Calculated properties

r2SCAN+SOC run on KNaWS4 (No. 11) finished: valence spin splitting = 0.00 meV, valence spin splitting coefficient α = 0.00 eV Å, conduction spin splitting = 0.00 meV, conduction spin splitting coefficient α = 0.00 eV Å